[r2SCAN] Os (P63/mmc), C trapped at a vacancy, vacancies in equilibrium, under 1 bar each of CH4 and H2, if no compound forms (remark: not checked against measurements): log₁₀ ceq (dissolved C atoms per host atom, T = 100 °C) = -69.8, log₁₀ ceq (dissolved C atoms per host atom, T = 400 °C) = -36.0, log₁₀ ceq (dissolved C atoms per host atom, T = 800 °C) = -20.1
[r2SCAN] Ga2O3 with an amorphous structure, Ga atom (with a share of the trapped electrons; neighbours O at 1.87, 1.91 and 1.91 Å; nearest metal Ga at 2.49 Å; 1.65 Å from the defect) at an O vacancy holding one H (charge -1; as H on metal; the missing O was bonded to 3 Ga; nearest metals Ga at 1.4 Å, Ga at 1.7 Å, Ga at 2.1 Å, Ga at 3.1 Å and Ga at 3.5 Å) (remark: a learned potential made the glass; metals trap two of the electrons): excess s-electron population in the atomic sphere over that of the same atom in the absence of the defect = 0.10
[RPBE//rev-vdW-DF2] reaction Si2Cl6* → SiCl2SiCl3* + Cl* on Si-terminated PtSi(011) (axes b < a < c) precovered with 3.8 CH3 per nm², slab area 1.58 × 10⁻¹⁴ cm² per cell (remark: DFT didn't follow the whole path): transition-state energy relative to the gas-phase reactant = 1.44 eV, difference in gas-referenced transition-state energy between the covered and clean surfaces (covered − clean) = 0.25 eV
[r2SCAN] Ge_i in Si-rich a-SiN:H with 13 at.% H, charge state q = +1, lowest-energy site per supercell, averaged over supercells (remark: the glass is a bond-switching model; an electronic state is unsure): spin moment of the whole cell (N↑ − N↓) = 1 μ_B
[transition-state theory on PBEsol] single Hf atom adsorbed on Rh(110) (remark: the same calculation in r2SCAN+rVV10 missed its lab check on barriers; the adatom is metastable, as it's lower once it enters or rearranges the surface): jump rate per path along the easiest diffusion direction at 25 °C = 9.7e+06 s⁻¹, jump rate per path along the easiest diffusion direction at 100 °C = 1e+08 s⁻¹, jump rate per path along the easiest diffusion direction at 250 °C = 1.5e+09 s⁻¹, jump rate per path along the easiest diffusion direction at 400 °C = 6.6e+09 s⁻¹
[LAK ΔSCF on r2SCAN geometries] TiN(001)/a-SiO2/TiN(001) MIM structure with 1.7 added oxygen atoms per nm², Ti atom (bonded to 6 N at 1.98 to 2.37 Å; bonded to the added N; in the electrode's outer plane) at N on O's site (1.9 Å into the amorphous SiO2 from the electrode's outer plane) in a stack (remark: atoms' shifts narrowly missed their lab check; one small model of the interface): XPS binding-energy shift of Ti 2p from the same atom's defect-free value = 0.21 eV
[r2SCAN with half a core hole] a-In–Ga–Zn–O with cation ratio In:Ga:Zn = 1:2:1, O atom (neighbours Ga at 1.87 Å (which has 5 O), Ga at 1.88 Å (3 O), In at 2.08 Å (5 O); 2.57 Å from the defect) at an O vacancy (charge 0; the missing O was bonded to 1 In and 2 Ga; nearest metals Ga at 1.6 Å, Ga at 1.6 Å, In at 2.9 Å, Ga at 3.1 Å and Zn at 3.1 Å), 1 eV smearing, energy calibration from the experimental ZnO peak position (remark: such values missed their lab check; a learned potential made the glass): leading-edge position of the O K-edge XAS at σ_abs = 0.25 Mb = 532.06 eV, spectral centroid Ec of the oxygen K-edge absorption in the range 528 to 548 eV = 538.91 eV, O K-edge NEXAFS peak position (1st of 2) = 535.5 eV, E_peak (O K-edge XAS, 2nd of 2 peaks) = 538.4 eV
[one-shot HSE06 on r2SCAN+rVV10 orbitals and geometries] free-standing rock-salt (Fm-3m) MgO(100) slab with 8 cation layers, 2×2 supercell, 4 HF adsorbed on each surface per 35 Å² cell (remark: not checked against measurements; sensitive to the arrangement of H; the k-mesh can miss a band edge): mean electron affinity χ of the two faces, referenced to the bulk conduction band minimum = -0.34 eV
[HISS + transition-state theory with r2SCAN prefactors] hydrogen interstitial (H_i) in amorphous In-Ge oxide with In:Ge = 5:1, average over samples (remark: a learned potential made the glass; the activation energy is too high, to judge by measurements on In-Ga-Zn oxides): Ea(D) of the defect (q = +1, 100–400 °C) = 1.18 eV
[rev-vdW-DF2 on r2SCAN+rVV10 geometries] lone tantalum (Ta) atom on free-standing pristine monolayer 1H-WSe2, lattice stretched 4% in both in-plane directions (remark: the same calculation in r2SCAN+rVV10 missed its lab check; may not be converged): ETS − E_free atom for penetration through the sheet = -1.17 eV
[rev-vdW-DF2] CCHC(CC)CC(ads) → CCHCCC(ads) + C2(ads) on mixed-terminated (Al/Ru) RuAl(110): breaking C–C bond length in the transition state = 2.29 Å, ν_imag of the transition state (magnitude, slab frozen) = 345 cm-1, Bader charge on the adsorbate in the transition state (net) = -3.16 e, change in forward activation energy on including zero-point energy = -0.07 eV
[r2SCAN on HSE06 geometries] rutile GeO2 (P42/mnm), Cr on Ge's site, charge +1, spin 1/2, about D2h symmetry, nucleus: O with 1 Cr at 1.88 Å and 2 Ge at 1.91 Å, 1.88 Å from the atom with the most spin, mean of 2 alike: e²qQ/h for ¹⁷O = 5.61 MHz, spin density integrated over the atom's Voronoi cell = -0.030 electrons
[a mean-field microkinetic model on optB88-vdW//rev-vdW-DF2 (worse than guessing on published processes)] thermal ALD of MoSi2 on Mo/Si-terminated tetragonal MoSi2(110) from MoF6, then SiH4, then H2, doses: 10 Pa for 2 s then 100 Pa for 10 s then 100 Pa for 10 s, with 5 s purges (remark: this model missed its lab check; some by-products' volatility is assumed; saturation is unsure, as dense layers rebuild the surface; the window has gaps; a dose's limit may be the assumed depth at some temperatures; near this end, the outcome rests on a by-product's vapour pressure, which is very unsure): minimum temperature of the ALD window, scanned from 50 to 400 °C = 50 °C
[r2SCAN] a-In–Ga–Zn–O with cation ratio In:Ga:Zn = 1:3:6, O atom (bonded to 2 Ga and 1 Zn; 2.92 Å from the defect) at an O vacancy (charge 0; the missing O was bonded to 1 Ga and 3 Zn; nearest metals Zn at 1.4 Å, Ga at 1.6 Å, Zn at 2.4 Å, Zn at 2.6 Å and Zn at 3.3 Å) (remark: not checked against measurements; a learned potential made the glass; includes a lasting rearrangement of the glass; with the core hole its sign may differ): O 1s BE shift (initial state only) vs. mean O BE of the defect-free film = -0.35 eV, initial-state contribution to the O 1s binding energy shift, referenced to the same atom with no defect present = -0.22 eV
[r2SCAN+rVV10 with HSE06 band edges] ordered GeSe0.25S0.75 (P-1), substitutional bismuth on the selenium site, alloy with an ordered atomic arrangement (remark: such peaks were too low in GaN; this method missed its lab check on levels): peak photon energy emitted if electron capture by the 0 charge state is radiative = 0.82 eV
[HSE06] O vacancy near the amorphous Al2O3/amorphous SiO2 interface, distance from interface 1 into the amorphous Al2O3: 1.2 Å (remark: one site in one model; shallow levels aren't counted; the defect moves or rebonds away from this site; includes a wider rearrangement of the stack; a lower structure may be missing): defect charge state with the Fermi level at the conduction band edge of amorphous Al2O3 = -2 e
[BEEF-vdW on rev-vdW-DF2 geometries] clean (001) surface of monoclinic HfO2, ordered monolayer of the thiol C11H25NS (R-SH → RS* + H*, R = 11-aminoundecyl, H* on a surface anion) (remark: this kind of calculation missed its lab check): surface coverage giving the lowest energy per molecule, out of 2.53 and 3.79 = 2.53 molecules/nm²
[r2SCAN] amorphous oxide of In and Ga in the atomic ratio 1:1, O atom (bonded to 1 In and 2 Ga; 3.84 Å from the defect) (the higher in shift of 2 such) at an O vacancy with one H 2.4 Å away (charge -1; as H on metal; the missing O was bonded to 1 In and 2 Ga; the metals nearest to the vacant site are Ga at 1.3 Å, In at 1.9 Å, Ga at 2.2 Å, Ga at 3.6 Å and In at 3.6 Å) (remark: not checked against measurements; a learned potential made the glass; metals trap two of the electrons, and in HSE06 such forms are almost never as stable as charge +1; without the cell's charged background, about 0.2 eV higher per unit of positive charge; with the core hole its sign may differ): O 1s BE shift (initial state only) vs. mean O BE of the defect-free film = 0.43 eV, initial-state contribution to the O 1s binding energy shift, referenced to the same atom with no defect present = 0.69 eV
[RPBE//rev-vdW-DF2] reaction (Cp)* → cyclo[CCHCHCHCH]* + H* on Si-terminated NiSi2(111) precovered with 7.8 O per nm², slab area 1.15 × 10⁻¹⁴ cm² per cell (remark: the surface itself rearranges; the layer rearranges into a lower form than its reference; the layer has a lower arrangement that the search missed; counts from the reactant's rearranged layer; the search may have missed a lower arrangement of the layer; may include a further rebuilding of the surface): Ea from the adsorbed reactant = 1.59 eV
[r2SCAN ΔSCF on r2SCAN+rVV10 geometries] (111) surface of iridium with 25% of its fcc hollows occupied by oxygen in a 2×2 superstructure, F atom (bonded to Ta; F-Ta 1.88 Å) of intact adsorbed TaF5, areal coverage of 0.98 per square nanometer (remark: its lab check passed, but had no case like this; a bond of the surface opens): F 1s BE (vs. EF, one-point calibration to experiment) = 683.51 eV
[r2SCAN on r2SCAN+rVV10 geometries] La2O3(0001) (hexagonal, hydroxylated, 10.0 OH/nm²), surface O atom (bonded to 3 La, and to Si of the adsorbate; 0.1 Å below the adsorbate-free surface's top heavy atom) beside reacted SiH2I2 (split into H2ISi (on O) and I (on La)), areal coverage of 0.83 per square nanometer (remark: one of several forms of this termination; the surface is metastable, as it has a lower form; other products may be lower): Q_Bader of O (ground state) = -1.55 e
[PBEsol on r2SCAN geometries] an extra In atom in amorphous Ni50Zr50, relaxed from the largest voids, mean over sites (remark: the same calculation in r2SCAN missed its lab check; a learned potential made the glass; single hops understate the barrier to diffusion): lowest hopping barrier (single jump) = 1.22 eV
[ωB97M-V//r2SCAN+rVV10] SnF4(001), reaction Sn(PEt3)* + 4 F* → Sn vacancy + SnF4(PEt3)(g) at a top Sn atom (originally bonded to 6 F), periodic surface cell, 1.65 nm² in area (remark: not checked against measurements; a state may be metastable): energy to desorb the etch product = 5.42 eV
[RPBE//rev-vdW-DF2] dissociation of adsorbed RuO4 into adsorbed RuO3 and O on CO-precovered Ru(10-15) (8.9 CO per nm²), slab area 1.35 × 10⁻¹⁴ cm² per cell (remark: the layer rearranges into a higher form than its reference, and a lower one may exist; the barrier may be too high, as the path starts above the reactants' lowest state; the search may have missed a lower arrangement of the layer; the saddle is mainly another motion than the bond's breaking): Ea from the adsorbed reactant = 0.71 eV